First-principles data

* otherwise H-covered Si(001)-2×1 with unrebonded SB steps, reaction BH2* + H* → BH* + H2(g) (elimination from an adsorbed fragment; the group's H leaves with the other site's H) at two neighbouring atoms of a step's edge (Si-BH2 and Si-H), 4.73 nm² cell: r2SCAN+rVV10 ΔE_ZPE of activation -0.12 eV
* Si0.5Ge0.5(100)-(2×1), with one H on each dimer atom, etch step (*Ge)(*Si)(*SiH)GeH + H(g) → (*Ge)(*Si)GeH2 + *SiH• (H• breaking the Ge-Si dimer bond, from the Ge side), at a site with one Ge that starts bonded to H at 1.54, Si at 2.40, Si at 2.46 and Ge at 2.44 Å, whose 2.46 Å bond breaks, 1.22 nm² cell: r2SCAN+rVV10 (remark: one random arrangement of the alloy) zero-point vibrational energy (ZPVE) contribution to the reaction energy from isolated reactants to product 0.16 eV
* hydroxylated α-Al2O3(0001), with 15.3 bridging OH per nm², surface O atom (bonded to 2 Al, and to Ga of the adsorbate; level with the adsorbate-free surface's top heavy atom; one of 2 alike) beside the adsorbed product of the step O-H* + O-GaEt2* → (O)2GaEt* + C2H6 (earlier: GaEt3 binds at O-H and loses Et as C2H6), coverage 0.73 per nm²: r2SCAN on r2SCAN+rVV10 geometries (remark: the product may have lower forms) ground-state q_Bader(O) -1.50 e, Bader charge of O with the core hole (hole charge included) -0.86 e, range of initial-state O 1s core-level shifts among like atoms (max − min) 0.21 eV
* 4H-carborundum (P63mc), vanadium substituting for silicon, charge-state-specific ground-state geometry: hybrid DFT (HSE06) (remark: its two charges lie on unlike sites or axes; not checked against measurements) (1+/0) donor level above the valence band 1.07 eV, rate of change with pressure of E_T − E_V for the (+1/0) level 12 meV/GPa, pressure derivative of the (+1/0) level depth below the conduction-band minimum -9 meV/GPa
* non-crystalline In-Zn oxide of metal composition In:Zn = 5:1, O atom (bonded to 3 In and 1 Zn at 1.98 to 2.35 Å), non-defective cell, melt-quench realization 5: HSE06 on r2SCAN geometries (remark: such values missed their lab check; a learned potential made the glass) C_Q(¹⁷O) -2.99 MHz
* gas-phase dissociative ionization e⁻ + ScCp2Br → ScCp2⁺ + Br + 2 e⁻: r2SCAN-D4//ωB97X-D3(BJ) (remark: not checked against measurements) thermodynamic threshold (T = 0 K) 9.61 eV
* beta-Si3N4 (P63/m), C on Si's site next to a vacancy of N, on the N site with 3 Si neighbours at a mean 1.73 Å, net spin 0 μB at charge +1 and 1 μB at charge 0: DFT (r2SCAN) (remark: such energies were too low in their lab check) vertical optical emission energy, conduction band to defect, charge +1 before capture 1.70 eV, vertical defect-to-conduction-band transition energy, initial charge 0 3.68 eV, photon energy of vertical emission on hole capture at charge 0, if radiative 1.31 eV, vertical photoionization energy for hole emission from charge state +1 3.29 eV
* beta-gallium sesquioxide, Si_{Ga}–Zn_{Ga} pair, charge +1, spin 1/2, on the Ga site with 4 O at a mean 1.84 Å and the Ga site with 4 O at a mean 1.84 Å, about C1 symmetry, nucleus: O with 3 Ga at 1.87 to 2.01 Å, 2.4 Å from the atom with the most spin: DD-PBE0 on HSE06 geometries ¹⁷O hyperfine coupling (A_xx + A_yy + A_zz)/3 -51.4 MHz, ¹⁷O anisotropic HFCC A_aniso (A∥ = A_iso + 2A_aniso) -36.3 MHz, ¹⁷O NQCC 1.65 MHz, spin-up minus spin-down electron count in the atom's Voronoi cell 0.213 electrons
* zinc-blende cadmium(II) telluride, Na_{Cd}–Vac_{Te} pair, charge +1, atom: Cd with 3 Te at 2.76 Å, 3.6 Å from the defect: DFT (r2SCAN) Cd Bader charge q (ground state) 0.56 e, Bader charge difference Δq of Cd (defective minus pristine crystal) -0.05 e
* TS of the Al(C2H4)(C2H5)2 + H2 abstraction channel in the gas-phase reaction of H atoms with Al(C2H5)3, doublet reaction channel: ωB97X-D3(BJ) modulus of the imaginary frequency ω‡ 651 cm-1, Al–H distance for the extra bond between the two reactants 1.82 Å, Mayer bond order of the additional Al–H bond between the two reactants 0.46, Hirshfeld partial charge summed over the first reactant's atoms 0.05 e, net spin population on the first reactant fragment 0.80
* SiH2Cl adsorbed on Si-terminated IrSi(011) (axes b < a < c) precovered with 8.9 Cl per nm², simulation cell of 1.57 nm² in the surface plane: optB88-vdW//rev-vdW-DF2 (remark: the same calculation in rev-vdW-DF2 missed its lab check on clean surfaces; the layer rearranges into a higher form than its reference, and a lower one may exist) formation energy relative to SiH4(g), HCl(g) and H2(g) -1.52 eV, change in E_ads with respect to the pristine surface (positive = less strongly bound) 0.80 eV
* aqueous [Mo(C5H7O2)(H2O)4]²⁺ ion, octahedral, quartet, ligand bound by 2 carbonyl O; ligand, in any protonation state: acetylacetonate: B3LYP-D4/C-PCM with no outer waters Mo–O bond length to the ligand's carbonyl group 2.036 Å, shortest Mo–O(water) distance 2.153 Å, d_max(Mo–OH2) 2.187 Å
* free-standing (011) slab of polar orthorhombic (Pca21) Hf0.5Zr0.5O2 with 4 cation layers, polar axis along c, alternating Hf and Zr planes, 3 H2O adsorbed on each surface and 1 H⁺ transferred from the positive to the negative surface per 37 Å² cell: PBEsol on r2SCAN+rVV10 geometries (remark: not checked against measurements) surface energy (mean of both faces, relative to the crystal and free H2O at 0 K) -0.27 J/m², E − E_ref (ref.: bulk monoclinic P21/c with isolated H2O at 0 K) -103.6 meV per cation
* an extra Sb atom in amorphous SiBCN with 8% H, charge 0, mean over cells' lowest sites: DD-PBE0 on r2SCAN geometries (remark: not checked against measurements; the glass is a bond-switching model; the guest binds to a flaw of the glass in some cells; the glass settled further in some cells; an electronic state is unsure) solution energy relative to a free Sb atom -1.27 eV
* the reaction C2H6* → C2H5* + H* on Al-terminated D023-ZrAl3(110): rev-vdW-DF2 (remark: not checked against measurements) ΔE_rxn (species adsorbed separately) 0.17 eV
* non-crystalline In–Ga–Zn oxide with [In]:[Ga]:[Zn] = 1:4:1, O atom (bonded to 1 In, 2 Ga and 1 Zn at 1.93 to 2.27 Å), non-defective cell, melt-quench realization 4: DFT (r2SCAN) (remark: such values missed their lab check; a learned potential made the glass) C_Q(¹⁷O) 2.39 MHz, quadrupolar asymmetry parameter η_Q 0.65
* CuCl (110), reaction Cu(acac)* → Cu vacancy + Cu(acac)(g) at a top Cu atom (originally bonded to 3 Cl), lateral cell area of 1.60 nm²: r2SCAN+rVV10 (remark: not checked against measurements; the whole slab distorted, so it may not be the real surface) desorption energy (E_des) of the etch product 2.47 eV
* HfO2 (polar orthorhombic, No. 29) doped with Ba and W on 3.12% and 3.12% of the cation sites respectively, zero stress, single Hf30BaWO64 SQS, homogeneous polarization switching via the tetragonal phase: DFT (LDA) (remark: the same calculation in r2SCAN+rVV10 missed its lab check; the tetragonal structure is distorted; real films switch at far lower fields) homogeneous-switching coercive field from the path's steepest slope, forward 16.7 MV/cm, backward intrinsic coercive field (maximum-slope estimate from the switching path) 17.5 MV/cm
* amorphous SiO2 with an areal fluorine density of 4.1 atoms/nm², etch step (*O)2SiF2 + HCl(g) → (*O)SiClF2 + *OH (HCl breaking the Si-O back bond; once the site has reacted with 1 HF), at the Si atom initially bonded to two F (1.56, 1.57 Å) and two O (1.60, 1.60 Å), 1.60 Å bond cleaved, 1.45 nm² surface cell: HSE06-D3(BJ)//r2SCAN+rVV10 (remark: not checked against measurements; one patch of a glass that a learned potential made; one site of one small amorphous model; the surface is metastable, as it has a lower form) pre-reaction adsorption energy (negative = favorable) -0.26 eV, E_rxn (product minus isolated reactants) 0.15 eV, energy change on forming the product from the separated reactants at the most favourable site identified -0.15 eV
* zinc-blende gallium monophosphide (F-43m), point defect Si_{Ga}, charge +1, Td symmetry, atom: the defect's Si, with 4 P as neighbours: DFT (r2SCAN) Einstein frequency along the stiffest axis (all other atoms fixed) 370 cm-1, second-highest vibrational wavenumber from the single-atom partial Hessian (all other atoms frozen) 370 cm-1, Einstein wavenumber along the softest principal axis (all other atoms fixed) 370 cm-1
* shorted capacitor of polar (Pca21) Hf0.5Zr0.5O2 (001) on Ti-ended TiN(111) and under Mo(110), 8 cation planes thick, ordered alloy, rock-salt TiN and bcc Mo strained to fit the film, abrupt single-domain model, polarization counted from cubic fluorite, polarized toward the top interface, at the interface that the polarization points away from: r2SCAN+rVV10 (remark: not checked against measurements) interfacial separation (outermost film cations to first electrode plane) 2.79 Å, buckling of the first electrode layer 0.16 Å, areal Bader charge density of the nearer half of the electrode 6.18 e/nm², mean Bader charge on the outermost oxygen atoms of the film -1.40 e, height of the film's outermost O atom relative to its last cation plane 1.69 Å
* AlN(0001), with OH on three in four of the top Al atoms and H2O on the rest, etch step *Al + *OH + HCl(g) + H2O(g) → *Al-Cl + H2O(g) + H2O(g) (HCl turning OH into H2O, with H2O as the proton's relay), 1.00 nm² cell: HSE06-D3(BJ)//r2SCAN+rVV10 (remark: not checked against measurements; a higher saddle may lie on the way; a lower path may exist; other bonds change too; the polar slab has an unscreened field; the saddle covers only a later part of the step; the surface is metastable, as it has a lower form) activation energy E_a referenced to the path's starting point 0.64 eV, transition state energy E_TS referenced to the free reactants -0.87 eV
* non-crystalline Ga-Zn oxide of metal composition Ga:Zn = 1:1, Zn atom (bonded to 5 O at 1.89 to 2.47 Å), non-defective cell, melt-quench realization 8: DFT (r2SCAN) (remark: such values missed their lab check; a learned potential made the glass; the sign means little, as η is near 1) C_Q(⁶⁷Zn) -18.2 MHz, quadrupolar asymmetry parameter η_Q 0.95
* gas-phase ion-pair formation e⁻ + P(NEt2)2(OH) → P(NEt2)(OH)⁻ + NEt2⁺ (rearranged) + e⁻: PBE0-D3(BJ)//ωB97X-D3(BJ) (remark: not checked against measurements) thermodynamic threshold (T = 0 K) 7.58 eV
* ferroelectric orthorhombic hafnium(IV) oxide, N_{O}–Si_{Hf} pair, charge -1, at a 4-fold site of O, C1 symmetry, atom: the defect's Si, with 3 O and 1 N as neighbours: DFT (r2SCAN) (remark: the structure may be metastable in r2SCAN) Einstein frequency along the stiffest axis (all other atoms fixed) 602 cm-1, second-highest vibrational wavenumber from the single-atom partial Hessian (all other atoms frozen) 558 cm-1, Einstein wavenumber along the softest principal axis (all other atoms fixed) 505 cm-1
* Si–O bond cleavage in Si(OH)F2-OSiH3 (a cluster model of SiO2) by HF in aqueous solution, 1 M etchant, 6 more waters treated explicitly, associative channel: LC-ωPBE-D3(BJ)/SMD//B3LYP-D4 (remark: this method missed its lab check; the change with temperature is unreliable) common logarithm of the transition-state theory (TST) rate per bond per second in 1 molar etchant at 80 °C 4.6
* zinc-blende gallium monoarsenide, point defect Sb_{Ga}, charge-state-specific ground-state geometry: hybrid DFT (HSE06) (1+/0) donor level above the valence band 1.09 eV, rate of change with pressure of E_T − E_V for the (+1/0) level 19 meV/GPa, pressure derivative of the (+1/0) level depth below the conduction-band minimum 98 meV/GPa
* pristine (010) facet of Pnma NiSi (smallest lattice constant b), Br atom (in Br3Ti; bonded to Ti, and to Si of the surface) of reacted TiBr4 (split into Br3Ti (on Ni and Si) and Br (on Si)), surface coverage 0.89 nm⁻²: PBEsol ΔSCF on r2SCAN+rVV10 geometries (remark: its lab check passed, but had no case like this; the thin slab distorts; the surface is metastable, as it has a lower form; other products may be lower) E_B(Br 3d5/2) (E_F = 0, calibrated to one experimental line) 69.21 eV
* defect-free freestanding graphene with one S atom on it: transition-state theory on r2SCAN+rVV10 (remark: not checked against measurements; bonds of the sheet break open; the atom probably desorbs more easily than it passes; rough, by a factor of ten or more; no tunnelling) log₁₀(k/s⁻¹) for through-sheet barrier crossing from the landing site at 25 °C -150.0, decadic log of the Arrhenius prefactor (s⁻¹) for penetration from where it lands at 25 °C 11.9, log₁₀(k/s⁻¹) for through-sheet barrier crossing from the landing site at 400 °C -59.6, decadic log of the Arrhenius prefactor (s⁻¹) for penetration from where it lands at 400 °C 12.1
* clean AlAs(001) c(4×4)β, reaction PH2C(CH3)3(g) → PHC(CH3)3* + H* (dissociative adsorption) at the two atoms of one dimer (bare As and bare As), central dimer of the block, 1.28 nm² supercell: transition-state theory on HSE06-D3(BJ)//r2SCAN+rVV10 (remark: r2SCAN+rVV10 missed its lab check on barriers) common logarithm of the rate coefficient in s⁻¹ for reaction from the adsorbed state at T = 400 °C -0.9, common logarithm of the rate coefficient in s⁻¹ for reaction from the adsorbed state at T = 550 °C 1.7, common logarithm of the rate coefficient in s⁻¹ for reaction from the adsorbed state at T = 700 °C 3.4
* amorphous InGaZnO4 (bare surface), etch step (*Br)(*OH)GaBr2 → the surface without it + GaBr3(g) (GaBr3 leaving; once the site has reacted with 3 HBr), Ga site, starting coordination 1 O (1.93 Å) + 3 Br (2.28, 2.28, 2.39 Å), rupture of the 1.93 Å bond, lateral cell area 1.16 nm²: r2SCAN+rVV10 (remark: not checked against measurements; it's only for a move to another site; one patch of a glass that a learned potential made) reaction energy, products adsorbed (before desorption) 0.06 eV
* non-crystalline Ga-Zn oxide of metal composition Ga:Zn = 5:1, O atom (neighbours Ga at 1.84 Å (which has 4 O), Ga at 1.89 Å (4 O), Ga at 1.92 Å (4 O); 2.33 Å from the defect) at an O vacancy (charge +2; the missing O was bonded to 3 Ga; nearest metals Ga at 1.9 Å, Ga at 2.2 Å, Ga at 2.3 Å, Ga at 3.0 Å and Ga at 3.5 Å): r2SCAN with a full core hole (remark: such values missed their lab check; a learned potential made the glass) chemical shift of the O K absorption edge onset vs. the same atom with the defect absent 0.89 eV, shift in the center of gravity of the O K-edge absorption relative to the same atom without the defect 0.29 eV